First-principles data

formula; symmetry; system; functional; remark; result
CaHOF; Pmn2_1; -; DFT (LDA); -; computed bandgap energy 5.1 eV
RhPdAs; -; thin (100)-oriented layer, about 8 Å thick (on the ordered crystal's own axes), with Co for the outermost Rh; hybrid DFT (HSE06); -; net magnetization 0.3 μB/atom
MgSnP; R-3m; (10-11) surface, 7.6 Å film; r2SCAN+SOC; -; computed bandgap energy 0.0 eV
CaZnAsCl; R-3m; ultrathin sheet, 1 layer; rVV10; -; ΔHf -1.3 eV per atom
AsSeCl; P3m1; ultrathin sheet, 2 layers; r2SCAN+D3(BJ); doubtful; ionization energy 4.7 eV
SbAsO3; -; neutral As-on-Sb antisite defect (AsSb) in a sheet, 30-atom cell; MGGAC; doubtful; ionization energy 6.7 eV
cubic perovskite BaSnO3; -; Rh incorporated on the Sn sublattice (RhSn), 1 in 8; hybrid DFT (HSE06); -; "computed gap between the highest occupied and lowest unoccupied levels 1.705 eV; total spin magnetic moment of the cell 1 Bohr magnetons; highest spin magnetic moment among all atomic sites 0.700 Bohr magnetons"
Ba3PdSn3; P-1; neutral H interstitial, 28-atom cell, from the pure elements; optB88-vdW; doubtful: it includes the strain energy of another functional's geometry; ΔEf -0.4 eV
TiMnRhGe; F-43m; (110) surface, 6.3 Å film; BEEF-vdW; -; electron work function 4.6 eV
Zr4C2TeSe; P-6m2; (11-20) surface, 8.7 Å film; DFT-PBEsol; -; surface energy σ 2.0 J/m²
BaCaZnAs2; Cmc2_1; -; DFT-PBEsol; -; orientationally averaged effective hole mass (harmonic average) 0.246 m₀
cubic Mg2Ge; -; (110) surface, 11.2 Å film; HISS; -; ionization energy 4.2 eV
CuInSTe; Cc; (010) surface, 12.4 Å film; r2SCAN+rVV10; -; CBM depth below vacuum 4.1 eV
Y3Pt2Ni; -; thin (110)-oriented layer, about 12 Å thick ({110} on the underlying cubic axes); DFT (r2SCAN); -; DOS within ~0.2 eV of EF 0.612 states/eV per atom
La2Ir4GeAs3; P-4m2; neutral As self-interstitial (As_i), 30-atom cell, from the pure elements; DFT (r2SCAN); -; ΔEf 3.3 eV
Ga3B2P3Sb2; R3m; (11-20) surface, 3.8 Å film; r2SCAN+SOC; -; ionization energy 5.3 eV
Ge2Te2S; Cmc2_1; (100) surface, 7.7 Å film; DFT (LDA); -; computed bandgap energy 0.0 eV
TaPd; P4/nmm; vanadium incorporated on the Ta sublattice, 1 in 16; DFT-PBEsol; -; DOS within ~0.4 eV of EF 0.641 states/eV per atom
CuAl3; I4/mmm; Hg incorporated on the Al sublattice (HgAl) (site 1 of 2), 1 in 24; TM; doubtful: it includes the strain energy of another functional's geometry; substitution energy 0.5 eV
Pd8CdGa3; P1; -; DFT-PBEsol; -; ΔHf -0.5 eV per atom
TaRh2Al; P4/mmm; (110) surface, 4.1 Å film; r2SCAN+SOC; -; DOS within ~0.2 eV of EF 0.693 states/eV per atom
SrIrZnSn; R3m; (11-20) surface, 6.6 Å film; hybrid DFT (HSE06); -; computed bandgap energy 0.0 eV
CsSrBi; P4/nmm; -; DFT (LDA); -; electron band mass 0.15 m₀
Sn3TeO4Br2; Amm2; -; hybrid DFT (HSE06); -; "mass density 5.885 g/cm³; mean nearest-neighbour distance 2.346 Å; unit cell dimension a 5.511 Å; b 5.528 Å; lattice constant c 13.11 Å; average nearest-neighbor distance around Sn (CN = 4) 2.396 Å"